First-principles data

Task: estimate the PBEsol result for polar orthorhombic (Pca21) ZrO2 with Cr on 18.8% of the cation sites and compensating vacancies on 4.69% of the O sites (stress-free, one quasi-random Zr26Cr6O61 cell, single domain, axis 1 the long one and 3 along the polarization as counted from fluorite) (remark: not checked against measurements).
Answer: e33 -1.53 C/m², e31 -0.27 C/m², e32 -0.74 C/m², e15 -0.20 C/m² and e24 0.54 C/m²

Q: What does LDA on r2SCAN+rVV10 geometries give for As on the N site at the 180° domain boundary on the (10-10) plane in wurtzite AlN (zigzag inversion domain wall IDB*, defect charge 0, one defect in every 185 Å² of wall plane) (remark: not checked against measurements)?
A: The absolute value of the defect energy difference between the two domains is 0.000 eV.

Task: estimate the harmonic transition-state theory on optB88-vdW//rev-vdW-DF2 result for the reaction CH2C* → CH2* + C* on Si-terminated TiSi(210) (axes b < c < a) (remark: the same calculation in rev-vdW-DF2 missed its lab check on barriers).
Answer: log10 of the forward rate constant in s⁻¹ at 200 °C -6.2, log10 of the forward rate constant in s⁻¹ at 300 °C -2.8 and log10 of the forward rate constant in s⁻¹ at 400 °C -0.5

Task: estimate the LAK on r2SCAN geometries result for an O atom (bonded to 2 In and 1 Zn; 3.64 Å from the defect) at an O vacancy (charge +2; the missing O was bonded to 2 Ga and 1 Zn; nearest metals Ga at 1.9 Å, Ga at 2.0 Å, Zn at 2.7 Å, Zn at 2.8 Å and Zn at 3.2 Å) in amorphous InGaZnO4 quenched at 3 K/ps (remark: such values missed their lab check; a learned potential made the glass).
Answer: C_Q(¹⁷O) 4.39 MHz

Task: estimate the r2SCAN result for an O atom (bonded to 1 In and 3 Zn at 1.95 to 2.22 Å) in amorphous In-Zn-O with In:Zn = 1:3 (pristine, quenched model 2) (remark: such values missed their lab check; a learned potential made the glass).
Answer: C_Q(¹⁷O) 1.53 MHz and EFG asymmetry parameter η 0.84

Q: What does r2SCAN give for an In atom (bonded to 4 O; 3.88 Å from the defect) at an O vacancy holding two H (charge +2; as one H on metal and a hydroxyl; the missing O was bonded to 4 In and 1 Zn; nearest metals Zn at 2.0 Å, In at 2.3 Å, In at 2.6 Å, In at 2.7 Å and In at 2.8 Å) in amorphous In-Zn-O with In:Zn = 5:1 (remark: not checked against measurements; a learned potential made the glass; without the cell's charged background, about 0.2 eV higher per unit of positive charge; with the core hole its sign may differ)?
A: The ΔE_B(In 1s, initial state) with respect to the pristine-film In average is 0.18 eV and the In 1s binding energy shift in the initial-state approximation, relative to the same atom without the defect is 0.03 eV.

Q: What does r2SCAN give for an In atom (bonded to 4 O and 1 H; to 5 O without the defect; 1.99 Å from the defect) at an O vacancy holding one H (charge +1; as H on metal; the missing O was bonded to 2 In, 1 Ga and 1 Zn; nearest metals In at 2.1 Å, In at 2.2 Å, Ga at 2.2 Å, Zn at 2.6 Å and Zn at 3.6 Å) in amorphous multicomponent oxide with In, Ga and Zn cations in a mole ratio of 1:3:2 (remark: such values missed their lab check, which had only other elements; a learned potential made the glass)?
A: The ¹¹⁵In quadrupole coupling C_Q (eQV_zz/h) is -132 MHz and the EFG asymmetry parameter η is 0.63.

Task: estimate the DD-PBE0 on HSE06 geometries result for the Al-vacancy pair (Al_{Ti}–V_{O}) in rutile titanium dioxide (charge 0, spin 1/2, about C1 symmetry, nucleus: Ti with 6 O at 1.86 to 2.04 Å, 2.8 Å from the atom with the most spin) (remark: not checked against measurements).
Answer: C_Q(⁴⁷Ti) 27.5 MHz

Task: estimate the r2SCAN+rVV10 result for Mo(110) with one in four surface atoms substituted by Zr (remark: the added element's arrangement is assumed).
Answer: E_d − E_F (outermost-layer Mo atoms) -0.04 eV and E_d − E_F (outermost-layer Zr atoms) 1.48 eV

Task: estimate the harmonic transition-state theory on optB88-vdW//rev-vdW-DF2 result for surface dissociation AlH2(N(CH3)2)* → AlH2* + N(CH3)2* on Al3Sc(111) with Al/Sc termination (remark: the same calculation in rev-vdW-DF2 missed its lab check on barriers).
Answer: log10 of the forward rate constant in s⁻¹ at 200 °C 5.4, log10 of the forward rate constant in s⁻¹ at 300 °C 6.8, log10 of the forward rate constant in s⁻¹ at 400 °C 7.7, log10(k_rev/s⁻¹) at 300 °C, per site at unit coverages 8.6 and log10 of the reaction probability per gas-surface collision at 300 °C 0.0

Task: estimate the transition-state theory on HSE06-D3(BJ)//r2SCAN+rVV10 result for the reaction O-H* + Mo(PhEt)2 → O-Mo(PhEt)(PhEt·H)* (Mo(PhEt)2 = bis(ethylbenzene)molybdenum) on hydroxylated monoclinic ZrO2(-111) with 4.5 bridging OH nm⁻² (at a gas pressure of 10 Pa, in a 1.33 nm² simulation cell) (remark: r2SCAN+rVV10 missed its lab check on sticking probabilities; a lower path may exist; the product can fall back, so it assumes a further step that takes 1 s; with estimated vibrations).
Answer: log10(net TOF / s⁻¹) at 150 °C, without competing reactions -8.3, log10(net TOF / s⁻¹) at 250 °C, without competing reactions -8.5, log10(net TOF / s⁻¹) at 350 °C, without competing reactions -9.5 and log10(net TOF / s⁻¹) at 450 °C, without competing reactions -10.2

Task: estimate the RPBE//rev-vdW-DF2 result for SiH2OC(CH3)(CHC(CH3)(O)) adsorbed on the Ru(10-15) surface (remark: the same calculation in rev-vdW-DF2 missed its lab check; some starts fell apart, so it may be short-lived).
Answer: ΔE_form (ref. CH4(g), H2O(g), SiH4(g), H2(g)) 4.11 eV

Q: What does PBEsol on rescaled r2SCAN geometries (VASP) give for Y substituting for In at the (111) coherent twin boundary in indium phosphide in F-43m, #216 (rotational twin, 0 charge state, energy at its bulk site set to zero) (remark: not checked against measurements)?
A: The segregation energy E_seg (negative if favourable) in locally hexagonal stacking, 1.3 Å from the fault centre on the anion-face side is -0.049 eV and the E_seg (cubic stacking, 2.1 Å from the fault midplane toward the cation face) is -0.048 eV.

Task: estimate the r2SCAN result for iridium in Fm-3m, #225 (uniaxial tension along [111] superimposed on a constant hydrostatic pressure of 4 GPa, other stress components relaxed, stress and strain relative to the hydrostatic state).
Answer: strain enthalpy at 1% tensile strain 3.0 meV atom⁻¹, strain enthalpy at 2.5% tensile strain 17.9 meV atom⁻¹, strain enthalpy at 5% tensile strain 66.9 meV atom⁻¹ and strain enthalpy at 7.5% tensile strain 140.5 meV atom⁻¹

Q: What does ωB97X-D3(BJ) give for IrCl3 + Si2H6 → Ir(SiH3)Cl2 + SiH3Cl (silylation, gas phase)?
A: The r(Ir–Si) for the bond formed in the first product is 2.34 Å, the Mayer's bond order for the new iridium-silicon bond in the first-listed product is 1.03, the net atomic charge of Ir in the first product by Hirshfeld partitioning is 0.16 e, the r(Si–Cl) for the bond formed in the second product is 2.05 Å, the Mayer bond index for the Si-Cl bond formed in the second product is 1.13 and the Si Hirshfeld charge (product 2) is 0.34 e.

Q: What does r2SCAN on r2SCAN+rVV10 geometries give for a Br atom (bonded to Hf; one of 3 alike) of intact adsorbed HfBr4 on amorphous Al2O3 with a surface OH density of 7.2 nm⁻² (0.90 nm⁻² coverage) (remark: one small patch, and a learned potential made the glass; the surface is metastable, as it has a lower form; a bond of the surface opens)?
A: The ground-state q_Bader(Br) is -0.58 e, the Br Bader charge (core-hole state, incl. hole charge) is 0.11 e, the gain in QTAIM electron population of the adsorbate due to the core hole (exaggerates the charge transfer) is 0.18 and the spread of initial-state Br 3d5/2 binding-energy shifts over like sites (maximum minus minimum) is 0.58 eV.

Q: What does ωB97M-V//r2SCAN+rVV10 with a CCSD(T) cluster correction give for the reaction N-H* + BCl3 → N-BCl2* + HCl (first ligand exchange) on (0001) surface of β-Si3N4 covered by 6.0 NH2 and 6.0 NH per nm² (A = 1.50 nm² per surface cell) (remark: r2SCAN+rVV10 missed its lab check on barriers; the saddle may be that of another motion)?
A: The activation energy from the adsorbed state is 1.08 eV, the apparent activation energy (TS relative to the separated reactants) is -0.64 eV and the reverse barrier height with respect to the products in their adsorbed state is 0.18 eV.

Task: estimate the ωB97M-V//ωB97X-D3(BJ) result for gaseous SO(OH) (name: hydroxooxosulfur).
Answer: S(3p) character of the attached electron's orbital at the anion's equilibrium geometry 52 %, O(2p) character of the attached electron's orbital at the anion's equilibrium geometry 43 %, share of the attached electron's orbital in the relaxed anion not accounted for by the isolated atoms' occupied shells 5 % and root-mean-square orbital radius r_rms of the excess electron (relaxed anion) 1.5 Å

Q: What does r2SCAN+rVV10 give for tetragonal (P42/nmc) ZrO2 with Ga on 6.25% of the cation sites and compensating vacancies on 1.56% of the O sites (clamped to the polar phase's (111) plane at -2% biaxial strain, in its own lowest orientation, one quasi-random Zr30Ga2O63 cell)?
A: The volumetric mass density is 6.050 g cm⁻³ and the effective frequency of the polar phonons is 216 cm⁻¹.

Task: estimate the r2SCAN result for an O vacancy near the interface of amorphous HfO2 on amorphous InGaZnO4 (1.9 Å into the amorphous HfO2 from interface 1) (remark: one site in one model; shallow levels aren't counted; includes a wider rearrangement of the stack; a lower structure may be missing).
Answer: lowest-formation-energy charge state across the whole amorphous InGaZnO4 band gap 2 e

Task: estimate the r2SCAN+rVV10 result for AlMe2(OiPr) adsorbed on 4H-SiC(0001), with one OH on each top Si atom (molecular adsorption, coverage 1.02 nm⁻²) (remark: not checked against measurements; an idealized termination; counts from the monomer, though the vapour can be largely dimers).
Answer: adsorption energy, negative when adsorption is favourable -1.47 eV

Q: What does LAK on r2SCAN geometries give for a Ga atom (bonded to 5 O; 3.47 Å from the defect) at an O vacancy (charge +2; the missing O was bonded to 3 In and 1 Ga; nearest metals Ga at 2.0 Å, In at 2.3 Å, In at 2.5 Å, In at 2.7 Å and In at 3.3 Å) in amorphous In-Ga-O with In:Ga = 1:1 (remark: such values missed their lab check; a learned potential made the glass)?
A: The quadrupole interaction constant C_Q of the ⁷¹Ga nucleus is 17.4 MHz.

Task: estimate the ωB97M-V//r2SCAN+rVV10 result for a full inhibitor layer of (dimethylamino)trimethylsilane (bound by SiMe3(NMe2) + H* → SiC3H9* + C2H7N) on wurtzite ZnO(0001) surface hydroxylated with 5.6 OH/nm² at bridging sites (1.44 nm² supercell, coverage of 2.8 molecules/nm²) (remark: r2SCAN+rVV10 missed its lab check on layers' densities and losses; this layer may not form).
Answer: reaction energy per molecule, averaged over the layer -1.16 eV and reaction energy for re-adsorption of the most weakly bound molecule -1.29 eV

Q: What does RPBE//rev-vdW-DF2 give for H2O* + I* → HI* + OH* over the Al-terminated γ-TiAl (110) surface (remark: not checked against measurements)?
A: The energy change of the surface reaction, each species adsorbed on its own is 0.57 eV.

Task: estimate the r2SCAN+rVV10 result for an isolated slab with 8 metal-atom layers built from bulk ferroelectric Pca21 HfO2 in the (011) orientation (polarization along c, H2O adsorbed on both sides, 5 per side per 37 Å² surface cell) (remark: not checked against measurements).
Answer: polymorph energy of the bulk from which the slab was cut, measured from the monoclinic (P21/c) bulk 44.8 meV per cation

Task: estimate the CCSD(T)//ωB97X-D3(BJ) result for gaseous Se(NH2)2 (name: diamidoselenium) (remark: not checked against measurements; the ion is at best metastable).
Answer: negative-ion vertical detachment energy 1.20 eV

Q: What does r2SCAN + Boltzmann transport give for L10 NiZn (remark: this method missed its lab check)?
A: The a-axis electron mean free path at 295 K, ρλ/ρ_ph is 27.7 nm, the EMFP at 295 K, ∥ c (ρλ product / phonon-limited resistivity) is 25.3 nm, the current-weighted electron MFP along a at 295 K is 29.2 nm and the current-weighted electron mean free path along the c axis at 295 K is 27.7 nm.

Q: What does PBEsol give for polar orthorhombic (Pca21) HfO2 with Ca on 3.12% of the cation sites and compensating vacancies on 1.56% of the O sites (zero stress, single Hf31CaO63 SQS cell, homogeneous polarization switching with polar and spacer layers interchanged) (remark: not checked against measurements; another path to the same state is lower)?
A: The polarization switching barrier is 98.1 meV per formula unit.

Task: estimate the r2SCAN result for an O atom (bonded to 2 Ga and 1 Zn; 3.45 Å from the defect) at an O vacancy (charge 0; the missing O was bonded to 1 Ga and 2 Zn; nearest metals Ga at 1.4 Å, Zn at 1.6 Å, Zn at 2.2 Å, Ga at 3.1 Å and Ga at 3.5 Å) in amorphous Ga-Zn-O with Ga:Zn = 1:1 (remark: not checked against measurements; a learned potential made the glass; with the core hole its sign may differ).
Answer: ΔE_B(O 1s, initial state) with respect to the pristine-film O average 0.07 eV and O 1s binding energy shift in the initial-state approximation, relative to the same atom without the defect -0.06 eV

Q: What does HSE06-D3(BJ)//r2SCAN+rVV10 give for the etch step (*O)2SiF2 + H(g) → (*O)SiHF2 + *O• (H• breaking the Si-O back bond, from the Si side; once the site has reacted with 1 HF) on silanol-terminated alpha-cristobalite SiO2 (101) surface, 4.9 OH nm⁻², all single silanols (surface area of 1.63 nm² per cell) (remark: not checked against measurements)?
A: The initial-state adsorption energy E_ads (negative values indicate binding) is -0.03 eV and the reaction energy relative to the separated reactants is 1.84 eV.

Q: What does r2SCAN+rVV10 give for antipolar orthorhombic (Pbca) Hf0.5Zr0.5O2 with Gd on 3.12% of the cation sites and F on 1.56% of the anion sites (stress-free, one quasi-random Zr16Hf15GdO63F cell)?
A: The Q_Bader(Gd), mean is 2.22 e, the Q_Bader(Hf), mean is 2.73 e, the Q_Bader(Zr), mean is 2.69 e, the Q_Bader(O), mean is -1.36 e and the Q_Bader(F), mean is -0.82 e.

Task: estimate the r2SCAN+rVV10 result for Nd-doped m-HfO2 (P21/c), 6.25 cat% Nd, with 1.56% compensating O vacancies (epitaxially strained to the (111) plane of the polar phase at +2% biaxial strain, in its own lowest-energy orientation, single Hf30Nd2O63 SQS) (remark: not checked against measurements; 4f levels left out).
Answer: calculated energy gap (counting any defect levels) 4.05 eV